DFT results

compound	symmetry	system	method	remark	result
KTlAl2F8	Cmmm	+2% biaxial strain in the (001) plane, other dimensions held	revPBE	-	directional harmonic mean hole mass ⟨1/mh*⟩⁻¹ 1.465 m₀
SbNb2VO10	Pm	-	LAK	-	directional harmonic mean hole mass ⟨1/mh*⟩⁻¹ 2.184 m₀
InGaAlP3	P3m1, no. 156	-	PBEsol	-	directional harmonic mean hole mass ⟨1/mh*⟩⁻¹ 0.244 m₀
In3GaP4	Amm2	-1.5% biaxial strain in the (001) plane	LDA	-	directional harmonic mean hole mass ⟨1/mh*⟩⁻¹ 0.125 m₀; strain energy 3.625 meV atom⁻¹; ⟨σ∥⟩ (tension positive) -1.633 GPa
Ge3SiO8	R-3, no. 148	uniaxial ε_[1-100] = +1.6%, ε⊥ = 0	PBEsol	-	directional harmonic mean hole mass ⟨1/mh*⟩⁻¹ 0.793 m₀; strain energy 3.216 meV atom⁻¹; uniaxial normal stress (compression negative) 7.965 GPa
WMoO6	P4cc, no. 103	+2% (110) biaxial strain, out-of-plane dimension fixed	revPBE	-	directional harmonic mean hole mass ⟨1/mh*⟩⁻¹ 3.118 m₀
HfZr2O6	C2, no. 5	uniaxial strain ε = -3% along [001]	PBE	doubtful	directional harmonic mean hole mass ⟨1/mh*⟩⁻¹ 1.852 m₀
InBN2	P3m1, no. 156	-	LDA	-	directional harmonic mean hole mass ⟨1/mh*⟩⁻¹ 0.311 m₀
LiIn3As2Se2	P-4m2, no. 115	-	PBEsol	-	directional harmonic mean hole mass ⟨1/mh*⟩⁻¹ 0.108 m₀; Hill shear modulus 19.18 GPa; Young's modulus (Voigt–Reuss–Hill average) 49.93 GPa; elastic tensor component C11 83.12 GPa; elastic tensor component C12 20.25 GPa
Cd2SSe	P-4m2, no. 115	cell parameters taken from Hg2SSe	revPBE	-	directional harmonic mean hole mass ⟨1/mh*⟩⁻¹ 0.232 m₀
InF3	Pnma, no. 62	-	PBE	doubtful	directional harmonic mean hole mass ⟨1/mh*⟩⁻¹ 4.925 m₀
GaN	-	two-dimensional crystal	PBE	-	directional harmonic mean hole mass ⟨1/mh*⟩⁻¹ 1.238 m₀
TiSi3Ge4	P-43m, no. 215	-	GFN1-xTB (tight binding)	doubtful: the gap is so narrow that the bands may be inverted	directional harmonic mean hole mass ⟨1/mh*⟩⁻¹ 2.012 m₀
In3GaN4	P6_3mc, no. 186	-	LDA	doubtful: the gap is so narrow that the bands may be inverted	directional harmonic mean hole mass ⟨1/mh*⟩⁻¹ 0.094 m₀
Cd3ZnS3Se	Pm, no. 6	uniaxial strain ε = +1.5% along [010]	LDA	-	directional harmonic mean hole mass ⟨1/mh*⟩⁻¹ 0.343 m₀; strain energy 0.815 meV atom⁻¹; uniaxial normal stress (compression negative) 0.767 GPa
K2TaSbO6	Fm-3m, no. 225	-	PBE	doubtful	directional harmonic mean hole mass ⟨1/mh*⟩⁻¹ 1.391 m₀
Zn2SiO4	I-42d, no. 122	uniaxial strain ε = +1.2% along [001]	PBE	doubtful	directional harmonic mean hole mass ⟨1/mh*⟩⁻¹ 3.020 m₀
MgCdTe2	R3m	+1.5% biaxial strain in the (0001) plane	GLLB-SC	-	directional harmonic mean hole mass ⟨1/mh*⟩⁻¹ 0.398 m₀
Al4Se3S	P3m1, no. 156	-	revPBE+D3(BJ)	-	directional harmonic mean hole mass ⟨1/mh*⟩⁻¹ 0.428 m₀
AlInGa4P4As2	Cm, no. 8	+2% biaxial strain parallel to (100)	PBEsol	-	directional harmonic mean hole mass ⟨1/mh*⟩⁻¹ 0.172 m₀; strain energy 8.981 meV atom⁻¹; ⟨σ∥⟩ (tension positive) 3.201 GPa
CsNaH2	R-3m, no. 166	-	LDA	doubtful	directional harmonic mean hole mass ⟨1/mh*⟩⁻¹ 0.711 m₀
NaCuTa2O6	R3, no. 146	pressure: 2 GPa	PBE	doubtful	directional harmonic mean hole mass ⟨1/mh*⟩⁻¹ 3.779 m₀
Ta2O5	Cm, no. 8	-	WC	-	directional harmonic mean hole mass ⟨1/mh*⟩⁻¹ 2.194 m₀
Ta3NbO10	Pmm2, no. 25	+0.5% biaxial strain parallel to (001)	PBE	-	directional harmonic mean hole mass ⟨1/mh*⟩⁻¹ 1.915 m₀; strain energy 0.575 meV atom⁻¹; ⟨σ∥⟩ (tension positive) 1.759 GPa